DFT results

Q: What does MS-PBEl give for the point defect Cu_Ru in RuMn4Ta in F-43m (1 in 4) (remark: doubtful: the average over energy may be far from the value at the Fermi level itself, and can even change the other way)?
A: The density of states within about 0.4 eV of the Fermi level is 1.142 states/eV per atom.

Q: What does HSE give for a (100) slab of ZnCu2Au (about 8 Å thick)?
A: The work function is 4.4 eV.

Q: What does LDA give for the point defect As_Se in Cd2MgSSe2 in Imm2 (1 in 10) (remark: doubtful: it includes the strain energy of another functional's geometry)?
A: The substitution energy is 2.3 eV.

Task: estimate the GGA-PBEsol result for the point defect Cd_Mg in Cu2MgCa2 in P-3m1 (1 in 6).
Answer: substitution energy -0.1 eV

Task: estimate the GGA-PBEsol result for CoFe6 (11-20) in R-3 (15.7 Å film).
Answer: work function 4.4 eV

Q: What does LDA give for MnCrVTi (110) in F-43m (4.1 Å film) (remark: doubtful: it includes the strain energy of another functional's geometry)?
A: The surface energy is 2.9 J/m2.

Q: What does HSE give for Al2In3AsSb4 (100) in I-4m2 (6.7 Å film)?
A: The surface energy is 0.5 J/m2.

Task: estimate the LDA result for B19 AuTi.
Answer: magnetic moment 0.2 μB/atom

Task: estimate the HISS result for AlSc5Mg4 (110) in P4/mmm (9.9 Å film).
Answer: density of states within about 0.2 eV of the Fermi level 0.895 states/eV per atom

Task: estimate the PBEsol0 result for Fe6Li6Cs6AsS11 in P1.
Answer: calculated gap between filled and empty levels 1.831 eV and largest spin moment on one atom 3.612 μB

Q: What does OFR2 give for AlPt3 in Pm-3m?
A: The density of states within about 0.4 eV of the Fermi level is 0.585 states/eV per atom.

Task: estimate the GGA-PBEsol result for PdRh4 (001) in Immm (20.2 Å film).
Answer: work function 4.9 eV

Task: estimate the LDA result for Al8Ga2V (001) in P-1 (13.9 Å film).
Answer: work function 4.4 eV

Task: estimate the GGA-PBEsol result for the point defect Cu_Ti in karrooite (magnesium dititanate) (12.5% Cu).
Answer: net spin moment of the cell 1 μB and largest spin moment on one atom 0.405 μB

Q: What does GGA-PBEsol give for ZnSiSbAs in I212121?
A: The formation energy is 0.0 eV/atom.

Q: What does vdW-DF-cx give for SnGe5 (010) in P21/m (8.2 Å film, hydrogen-capped) (remark: doubtful: it includes the strain energy of another functional's geometry)?
A: The surface energy relative to the bulk and H2 molecules is 0.553 J/m².

Task: estimate the HSE result for Bi substituting for Mn in MnCl2Br2 in P-1 (1 in 6) (remark: doubtful).
Answer: calculated widest gap near the Fermi level 0.978 eV and calculated gap between filled and empty levels 0.978 eV

Task: estimate the HSE result for Mo3GeSi5 (010) in Imm2 (19.3 Å film).
Answer: work function 4.7 eV

Q: What does HSE give for Ga5In3P7As in Pmm2?
A: The calculated widest gap near the Fermi level is 1.706 eV and the calculated gap between filled and empty levels is 1.706 eV.

Task: estimate the GGA-PBEsol result for Ag substituting for Pt in Mg4IrPtAl2 in P-6m2 (1 in 4).
Answer: density of states within about 0.4 eV of the Fermi level 0.397 states/eV per atom

Task: estimate the r²SCAN result for Co6NiTi in Fm-3m (remark: doubtful).
Answer: magnetic moment 1.2 μB/atom

Q: What does r²SCAN give for Cu4Pt3Pd in Im-3m (remark: doubtful: the average over energy may be far from the value at the Fermi level itself, and can even change the other way)?
A: The density of states within about 0.4 eV of the Fermi level is 1.132 states/eV per atom.

Q: What does rVV10 give for a two-dimensional crystal of BiScSb2Se6 in Cm (1 layer)?
A: The formation energy is -0.6 eV/atom.

Task: estimate the vdW-DF2 result for the neutral point defect V_O (site 4 of 7) in Zn3CdMg3O7 in Cm (28-atom cell, from the pure elements) (remark: doubtful: it includes the strain energy of another functional's geometry).
Answer: formation energy 3.2 eV